Calculated properties

Task: estimate the optB88-vdW//rev-vdW-DF2 result for SiH₂Cl₂(ads) → SiHCl₂(ads) + H(ads) on NbSi₂(101̄2) (Si termination, Cl precoverage 9.1 nm⁻²) (1.53 nm² surface supercell) (remark: the same calculation in rev-vdW-DF2 missed its lab check on clean surfaces' barriers; the surface itself rearranges; the layer rearranges into a lower form than its reference; an adsorbed state may be short-lived; it may split as it lands; the layer has a lower arrangement that the search missed; counts from the reactant's rearranged layer; the top may be too high, as its layer is in a higher form than the reactant's; the search may have missed a lower arrangement of the layer; may include a further rebuilding of the surface; the barrier may be far too high, as the top wasn't joined to the reactant; no saddle, as the path falls straight to the products).
Answer: energy of the proposed path's top above the adsorbed reactant 1.52 eV

Task: estimate the r2SCAN result for As on Al's site at the As core of the perfect 60° dislocation in AlAs [F4̄3m] (Burgers vector 1/2⟨110⟩, line along ⟨110⟩, glide plane (111), core structure: glide set, with a 5/7 ring and a single period, one defect per 16.1 Å of line) (remark: this method missed its lab check in Si; includes the potential of a charged line, which depends on the cell).
Answer: binding energy to the dislocation (positive if they attract, Fermi level at mid-gap, charge +2 at the core and +1 in the bulk) 0.67 eV, binding energy to the dislocation (positive if they attract, charge +2) 1.18 eV and binding energy to the dislocation (positive if they attract, charge +1) 0.75 eV

Task: estimate the rev-vdW-DF2 result for conversion of the ring species cyclo[CH(SiCl₃)CHCHCHCH]* to cyclo[CH(SiCl₂)CHCHCHCH]* with release of Cl* onto Si/Ti-terminated Ti₅Si₃(0001) (remark: the program warned about an electronic state).
Answer: Si-Cl distance in the transition state (breaking bond) 2.33 Å, magnitude of the transition state's imaginary frequency (rigid slab) 75 cm-1, net Bader charge on the adsorbate in the transition state -1.29 e and zero-point correction to the forward barrier -0.05 eV

Task: estimate the PBEsol result for the band of the antisymmetric C-H stretch of CH3 bonded to Si (2 modes per cell) at the reacting site after the step SiHMe3 → SiMe3* + H* on bare Ru(0001) (1.0 nm² cell) (remark: such values missed their lab check in r2SCAN+rVV10; the product may have lower forms).
Answer: harmonic wavenumber (intensity-weighted mean) 3036 cm-1

Q: What does RPBE//rev-vdW-DF2 give for the reaction MoO2(acac)2(g) + 5/6 NH3(g) → Mo(s) + 7/4 Hacac(g) + 5/4 CO(g) + 5/12 N2(g) + 5/4 H2O(g) (Hacac: acetylacetone (enol), acac: acetylacetonate) (remark: this method missed its lab check, putting depositions too far uphill)?
A: The electronic reaction energy is 2.51 eV, the reaction free energy with each gas at 1 bar (200 °C) is 0.15 eV, the reaction free energy with each gas at 1 bar (300 °C) is -0.30 eV and the reaction free energy with each gas at 1 bar (400 °C) is -0.74 eV.

Q: What does r²SCAN + T-matrix give for an interstitial As atom (Asᵢ) in ZnInGaO₄ [R3m] (ordered host, defect in charge state +3) (remark: not checked against measurements; the defect's scattering is probably a little low; a charged defect's resonance can depend on the cell's size; the real, disordered material conducts heat much less well; rough, as an atom is too loosely held to be harmonic)?
A: The lowest resonant phonon-scattering frequency (sharp or broad, from the scattering phase shifts) is 0.54 THz.

Q: What does r2SCAN give for Ge hopping between interstitial positions in HfSiO₄ [I4₁/amd] (path: the lowest for long-range travel along one line, charge +4) (remark: depends on the cell's size; not checked against measurements)?
A: The migration barrier is 1.21 eV.

Q: What does r2SCAN give for the complex formed by Al incorporated on the Hf sublattice and N incorporated on the O sublattice (Al_Hf–N_O) in HfZrO₄ [Pc] (polar orthorhombic phase, Hf and Zr in alternate (001) planes, charge +1, at a 3-fold site of O, C1 symmetry, local vibrational mode: the only one, mainly a stretch of O-N) (remark: its lab check passed, but had no case like this)?
A: The isotope shift of the harmonic wavenumber (¹⁵N in place of ¹⁴N at the defect's N) is -15.0 cm-1 and the isotope shift of the harmonic wavenumber (¹⁸O in place of ¹⁶O at an O 1.42 Å from the defect's N) is -26.1 cm-1.

Task: estimate the r²SCAN+rVV10 result for the reaction Si-Si + HCl → Si-Cl + H-Si of one molecule with one Si-Si bond in amorphous SiOₓ with x = 1.75 (modelled as Si40O70) (at one 2.35 Å bond picked for a low transition state, with the attacked Si bonded to 3 O and 1 Si, and the leaving Si to 3 O and 1 Si at angles of 102°, 103° and 132° to the bond) (remark: the glass is a bond-switching model; the highest of 2 saddles).
Answer: zero-point correction to the transition-state energy (relative to the free gas and the empty glass) 0.02 eV

Task: estimate the r2SCAN result for an O atom (bonded to 1 Ga and 3 Zn; 3.54 Å from the defect) at interstitial H (charge -1; as a hydroxyl; nearest metals Zn at 2.3 Å, Zn at 2.4 Å, Zn at 2.6 Å, Zn at 2.7 Å and Ga at 3.0 Å) in amorphous Ga-Zn oxide (Ga:Zn = 1:2) (remark: such values missed their lab check; a learned potential made the glass; metals trap two of the electrons, and in HSE06 such forms are almost never as stable as charge +1; includes a lasting rearrangement of the glass; the sign means little, as η is near 1).
Answer: quadrupole coupling C_Q of ¹⁷O -2.36 MHz and field-gradient asymmetry η 0.98

Q: What does LAK on r²SCAN geometries give for an O atom (bonded to 1 Ga and 2 Zn; 3.63 Å from the defect) at an O vacancy (charge 0; the missing O was bonded to 2 In and 2 Zn; nearest metals Zn at 1.8 Å, In at 1.9 Å, Zn at 2.1 Å, In at 2.4 Å and Ga at 3.4 Å) in amorphous In-Ga-Zn oxide (In:Ga:Zn = 4:2:3) (remark: such values missed their lab check; a learned potential made the glass)?
A: The quadrupole coupling C_Q of ¹⁷O is 4.21 MHz.

Q: What does r²SCAN on HSE06 geometries give for the complex formed by S incorporated on the O sublattice and Ta incorporated on the Hf sublattice (S_O–Ta_Hf) in monoclinic HfO₂ (charge -1, spin 1, on the O site with 3 Hf at a mean 2.08 Å, about C1 symmetry, nucleus: Hf with 6 O at 2.04 to 2.34 Å and 1 S at 2.37 Å, 4.41 Å from the atom with the most spin)?
A: The net spin on the atom (in its Voronoi cell) is 0.030 electrons.

Task: estimate the PBEsol result for the band of the symmetric N-H stretch of weakly hydrogen-bonded NH2 bonded to Si (one mode per cell) at the reacting site after the step N-H* + Si(nPr)(OMe)3 → N-Si(nPr)(OMe)2* + MeOH on β-Si₃N₄(0001) surface terminated with 6.0 NH₂ and 6.0 NH per nm² (1.5 nm² supercell) (remark: the product may have lower forms).
Answer: mean length of the stretching bonds 1.023 Å

Task: estimate the transition-state theory with Eckart tunneling on ωB97M-V//ωB97X-D3(BJ) (ωB97X-V for some structures) result for the gas-phase reaction MoO2(acac)2 + SiH3NHSiH3 → MoO2(N(SiH3)2)(acac) + Hacac (second reactant: a molecular model of an imide bridge; surface modeled: silicon nitride; Hacac: acetylacetone (enol), acac: acetylacetonate) (remark: not checked against measurements).
Answer: log10 of the reaction probability per collision (100 °C, high-pressure limit) -9.5, log10 of the reaction probability per collision (200 °C, high-pressure limit) -8.9, log10 of the reaction probability per collision (300 °C, high-pressure limit) -8.4 and log10 of the reaction probability per collision (400 °C, high-pressure limit) -8.1

Q: What does HSE06 give for Ir on Ge's site in diamond-cubic Ge [Fd-3m] (neutral, 1 unpaired electron) (remark: from a small supercell, whose images affect the defect strongly)?
A: The distance from Ir to Ge (the 4 nearest Ge) is 2.38 Å and the stretching force constant between Ir and Ge (the 4 nearest Ge) is 10.1 eV/Å².

Q: What does ωB97M-V//ωB97X-D3(BJ) give for the protolytic elimination of HCl from WO₂Cl₂ + CH₃SH to form WO₂(CH₃S)Cl in the gas phase?
A: The Eckart tunneling factor at the highest transition state (100 °C) is 1.1, the Eckart tunneling factor at the highest transition state (200 °C) is 1, the Eckart tunneling factor at the highest transition state (300 °C) is 1 and the Eckart tunneling factor at the highest transition state (400 °C) is 1.

Task: estimate the r2SCAN result for Ta interstitial in carbon-doped oxide (SiCOH) with CH3:Si = 2:3 (total cell charge +2, mean over cells of the lowest-energy site) (remark: the glass is a bond-switching model).
Answer: Bader charge of Ta 2.22 e and net spin moment 1 μB

Q: What does r2SCAN give for an In atom (bonded to 5 O; 3.01 Å from the defect) at an O vacancy holding one H (charge -1; as H on metal; the missing O was bonded to 3 In and 1 Ga; nearest metals In at 1.8 Å, Ga at 1.9 Å, In at 2.4 Å, In at 2.8 Å and In at 3.4 Å) in amorphous indium gallium zinc oxide with an atomic ratio of In:Ga:Zn = 10:1:1 (remark: not checked against measurements; a learned potential made the glass; it may ionize in a larger cell; metals trap two of the electrons, and in HSE06 such forms are almost never as stable as charge +1; without the cell's charged background, about 0.2 eV higher per unit of positive charge; with the core hole its sign may differ)?
A: The initial-state In 1s binding-energy shift (relative to its element's mean in the defect-free film) is 0.00 eV and the initial-state In 1s binding-energy shift (relative to the same atom without the defect) is 0.04 eV.

Q: What does ωB97M-V//ωB97X-D3(BJ) give for the gas-phase ion-pair formation e⁻ + Sc(NH2)(OiPr)2 → Sc(NH2)(OiPr)⁺ + OiPr⁻ + e⁻ (remark: not checked against measurements)?
A: The thermochemical threshold energy at 0 K is 8.93 eV.

Q: What does r²SCAN+rVV10 give for a polar Pca2_1 Hf₀.₅Zr₀.₅O₂(001) slab between the (110) faces of two tungsten electrodes shorted together (8 cation monolayers, ordered alloy, bcc W adapted to the film's in-plane lattice, sharp single-domain model, polarization taken relative to cubic fluorite, top interface with all outermost cations substituted by V and 1/2 additional O per outermost cation, polarization pointing from the top interface toward the bottom) (remark: not checked against measurements; sensitive to spin)?
A: The out-of-plane electric field in the film (negative if it opposes the polarization) is -0.1 MV/cm.

Q: What does r²SCAN-D4/SMD//B3LYP-D4 give for the aqueous cleavage of the Si-O bond of Si(OH)2F-OH by H2F3⁻ (3 further explicit waters, etchant at 1 mol/L, associative path) (remark: this method missed its lab check)?
A: The Gibbs energy of the product complex relative to the separated reactants (25 °C) is -24.4 kJ/mol.

Task: estimate the r2SCAN result for an O atom (bonded to 2 In and 1 Ga; 3.26 Å from the defect) at an O vacancy holding one H (charge +1; as H on metal; the missing O was bonded to 2 In and 2 Ga; nearest metals Ga at 1.9 Å, In at 2.3 Å, Ga at 2.4 Å, In at 2.5 Å and Ga at 3.4 Å) in amorphous ternary oxide containing indium and gallium in a mole ratio of 3 to 1 (remark: not checked against measurements; a learned potential made the glass; the structure isn't a minimum in HSE06; includes a lasting rearrangement of the glass; without the cell's charged background, about 0.2 eV higher per unit of positive charge; with the core hole its sign may differ).
Answer: initial-state O 1s binding-energy shift (relative to its element's mean in the defect-free film) 0.07 eV and initial-state O 1s binding-energy shift (relative to the same atom without the defect) 0.20 eV

Task: estimate the HSE06 ΔSCF on r²SCAN+rVV10 geometries result for a Fe atom (in C4FeO4; bonded to 4 C, and to O of the surface) of the adsorbed product of the step Fe(CO)5 → Fe(CO)4* + CO on hydroxylated α-Al2O3(0001), with 15.3 bridging OH per nm² (coverage 0.73 per nm²) (remark: not checked against measurements; the product may have lower forms; less sure, as electrons probably drifted into a level that the hole pulls down; less sure for a transition metal in a compound).
Answer: core-level Fe 2p3/2 binding-energy shift (relative to Fe bonded to 5 C in gaseous Fe(CO)5) -2.59 eV

Q: What does r2SCAN give for an interstitial Pd atom (Pdᵢ) in β-SiC (in the lowest-energy configuration along its migration path) (remark: not checked against measurements)?
A: The lowest principal value of the elastic dipole (positive if it expands the crystal) (charge +1, Fermi level at the valence band top) is 19.8 eV, the middle principal value of the elastic dipole (positive if it expands the crystal) (charge +1, Fermi level at the valence band top) is 24.1 eV and the highest principal value of the elastic dipole (positive if it expands the crystal) (charge +1, Fermi level at the valence band top) is 36.9 eV.